{"compound": "CrBaSe3", "space_group": "C222_1", "method": "r2SCAN+rVV10", "worst-axis ρ_0λ [×10⁻¹⁶ Ω m²]": 177}
{"compound": "CoHfLa", "space_group": "P4/nmm", "method": "r2SCAN", "reflectivity for light of wavelength 450 nm [%]": 57, "reflectivity for light of wavelength 550 nm [%]": 52, "reflectivity for light of wavelength 633 nm [%]": 56, "reflectivity for light of wavelength 650 nm [%]": 56}
{"compound": "SrMgAu10", "space_group": "Pmmm", "method": "r2SCAN", "reflectivity for light of wavelength 450 nm [%]": 48, "reflectivity for light of wavelength 550 nm [%]": 63, "reflectivity for light of wavelength 633 nm [%]": 66, "reflectivity for light of wavelength 650 nm [%]": 67}
{"compound": "Sr2ScO3I", "space_group": "P4/nmm", "method": "r2SCAN+rVV10", "EFG V_zz (Sc) [×10²¹ V/m²]": 5.49, "asymmetry parameter η of the Sc EFG tensor": 0.00, "abs(C_Q) for Sc [MHz]": 29.2, "highest zero-field quadrupole resonance frequency of the Sc nuclei [MHz]": 6.26, "EFG V_zz (I) [×10²¹ V/m²]": 5.87, "asymmetry parameter η of the I EFG tensor": 0.00}
{"compound": "Ca3Au2Pb3", "space_group": "P-62m", "method": "r2SCAN", "average partial charge on calcium by Bader partitioning [e]": 1.39, "average partial charge on gold by Bader partitioning [e]": -1.28, "average partial charge on lead by Bader partitioning [e]": -0.54}
{"compound": "Ru4La2Ge3P", "space_group": "P4mm", "method": "r2SCAN", "elastic tensor component C11 [GPa]": 243, "elastic tensor component C12 [GPa]": 106, "elastic tensor component C13 [GPa]": 74.4, "elastic tensor component C33 [GPa]": 159, "elastic tensor component C44 [GPa]": 71.5, "elastic tensor component C66 [GPa]": 105}
{"compound": "CuIrRh2Y4", "space_group": "P4/mmm", "method": "r2SCAN", "real part of the dielectric constant at a wavelength of 633 nm": -4.9, "imaginary dielectric function ε_2(633 nm)": 9.3}
{"compound": "K6Ti2OS6", "space_group": "P21/c", "method": "r2SCAN+rVV10", "electron effective mass [mₑ]": 5.80}
{"compound": "ZrTeSe", "space_group": "C2/m", "method": "r2SCAN+rVV10", "L* (CIELAB colour)": 70, "colour parameter a*": 3, "CIELAB yellow-blue coordinate b*": 23, "chroma in the CIE L*a*b* colour space": 23}
{"compound": "InYPbBr6", "space_group": "P-31c", "method": "r2SCAN+rVV10", "n-type DOS effective mass [mₑ]": 4.6, "effective conduction band density of states (300 K) [cm^-3]": 2.5e+20, "splitting between the lowest and second-lowest conduction bands [eV]": 0.00, "hole eff. mass [mₑ]": 1.5, "hole DOS effective mass [mₑ]": 1.6, "effective DOS N_v (T = 300 K) [cm^-3]": 5.3e+19}
{"compound": "HfPt2Cu", "space_group": "I4/mmm", "method": "r2SCAN", "Hf 5d orbital occupancy per atom": 3.0, "centre of gravity of the occupied Hf 5d states with respect to the Fermi energy [eV]": -3.53, "Pt 5d orbital occupancy per atom": 8.9, "centre of gravity of the occupied Pt 5d states with respect to the Fermi energy [eV]": -3.88, "Cu 3d orbital occupancy per atom": 9.7, "centre of gravity of the occupied Cu 3d states with respect to the Fermi energy [eV]": -2.97}
{"compound": "Ti3Mg2O8", "space_group": "P6_3mc", "method": "r2SCAN", "modulus of elasticity in shear [GPa]": 69.7, "Young's modulus [GPa]": 181, "Poisson's ratio ν": 0.30, "crystallographic density D_x [g/cm^3]": 3.76, "bulk modulus [GPa]": 144, "universal anisotropy": 1.2}
{"compound": "phosphorus trioxide (P2O3)", "space_group": "P2_1/c", "method": "r2SCAN+rVV10 shifted to the HSE06 gap", "long-wavelength index of refraction": 1.81, "ε_∞": 3.29, "refractive index at 589 nm": 1.85, "birefringence Δn at long wavelengths": 0.128, "Δn(589 nm)": 0.145, "reciprocal dispersive power": 30}
{"compound": "scandium(III) sulfide (Sc2S3)", "space_group": "C2/m", "method": "r2SCAN", "n-type DOS effective mass [mₑ]": 0.87, "effective conduction band density of states (300 K) [cm^-3]": 2e+19, "splitting between the lowest and second-lowest conduction bands [eV]": 0.62, "hole eff. mass [mₑ]": 0.75, "hole DOS effective mass [mₑ]": 0.99, "effective DOS N_v (T = 300 K) [cm^-3]": 2.5e+19}
{"compound": "FeCrAs", "space_group": "P-62m", "method": "r2SCAN", "average partial charge on chromium by Bader partitioning [e]": 0.88, "average partial charge on iron by Bader partitioning [e]": 0.28, "average partial charge on arsenic by Bader partitioning [e]": -1.16}
{"compound": "K2FeCl5·H2O", "space_group": "Pnma", "method": "r2SCAN+U", "EFG V_zz (O) [×10²¹ V/m²]": -15.2, "asymmetry parameter η of the O EFG tensor": 0.56, "abs(C_Q) for O [MHz]": 9.38, "highest zero-field quadrupole resonance frequency of the O nuclei [MHz]": 2.67, "EFG V_zz (H) [×10²¹ V/m²]": 3.61, "asymmetry parameter η of the H EFG tensor": 0.14}
{"compound": "Al3Fe2Y", "space_group": "Cmcm", "method": "r2SCAN", "mean atomic volume [Å^3/atom]": 16.7}
{"compound": "NaV5Se8", "space_group": "Cm", "method": "r2SCAN", "electron effective mass [mₑ]": 2.70}
{"compound": "DyPtGa", "space_group": "Pnma", "method": "r2SCAN", "total DOS at the Fermi energy calculated with SOC [per eV per atom]": 0.44}
{"compound": "PH4Cl", "space_group": "P4/nmm", "method": "r2SCAN+rVV10", "distance to the convex hull [meV atom⁻¹]": 0.0, "E_coh [eV per atom]": 2.69, "crystallographic density D_x [g/cm^3]": 1.72}
{"compound": "AlCsPo2", "space_group": "C2/c", "method": "r2SCAN+rVV10", "EFG V_zz (Cs) [×10²¹ V/m²]": 3.43, "asymmetry parameter η of the Cs EFG tensor": 0.95, "abs(C_Q) for Cs [MHz]": 0.284, "highest zero-field quadrupole resonance frequency of the Cs nuclei [MHz]": 0.055, "EFG V_zz (Al) [×10²¹ V/m²]": 0.37, "asymmetry parameter η of the Al EFG tensor": 0.45}
{"compound": "CrSnMoO6", "space_group": "P42nm", "method": "r2SCAN+U", "electron effective mass [mₑ]": 4.50}
{"compound": "PuAuRbS3", "space_group": "Cmcm", "method": "HSE06", "calculated lowest direct bandgap [eV]": 1.43}
{"compound": "AlPt8Pd2", "space_group": "Immm", "method": "r2SCAN", "abs(C_Q) for Al [MHz]": 0.912, "highest zero-field quadrupole resonance frequency of the Al nuclei [MHz]": 0.267}
{"compound": "VFeLaSrO6", "space_group": "P1", "method": "r2SCAN+U", "formation energy [eV per atom]": -2.88}
{"compound": "Ca4MgZnGa2", "space_group": "R-3m", "method": "r2SCAN", "average Bader volume of Ca [Å3]": 15.6, "average Bader volume of Mg [Å3]": 24.1, "average Bader volume of Zn [Å3]": 32.7, "average Bader volume of Ga [Å3]": 42.2}
{"compound": "InTi2HfC", "space_group": "P4/mmm", "method": "r2SCAN", "σ_abs/V for a small spherical nanoparticle in water at λ = 400–700 nm [μm²/μm³]": 9.2, "σ_abs/V for a small spherical nanoparticle in water at λ = 700–1350 nm [μm²/μm³]": 5.3}
{"compound": "NbHfBa2N4", "space_group": "P4mm", "method": "r2SCAN", "mean atomic volume [Å^3/atom]": 17.5}
{"compound": "C16H16Se2", "space_group": "P21/c", "method": "r2SCAN+rVV10", "hole effective mass perpendicular to the bc plane [mₑ]": 3.8, "hole eff. mass (b direction) [mₑ]": 4.3, "hole effective mass along the c axis [mₑ]": 13}
{"compound": "CePaN2", "space_group": "R-3m", "method": "r2SCAN", "ε_2^inter(3 eV)": 5.1, "ε_2^inter(5 eV)": 6.6}
{"compound": "NiPdCu2", "space_group": "P4/mmm", "method": "r2SCAN", "abs(C_Q) for Pd [MHz]": 8.02, "highest zero-field quadrupole resonance frequency of the Pd nuclei [MHz]": 2.41, "EFG V_zz (Cu) [×10²¹ V/m²]": -0.44, "asymmetry parameter η of the Cu EFG tensor": 0.00, "abs(C_Q) for Cu [MHz]": 2.33, "highest zero-field quadrupole resonance frequency of the Cu nuclei [MHz]": 1.16}
{"compound": "Al2NiTb", "space_group": "Cmcm", "method": "r2SCAN", "L* (CIELAB colour)": 78, "colour parameter a*": -2, "CIELAB yellow-blue coordinate b*": 3, "chroma in the CIE L*a*b* colour space": 4}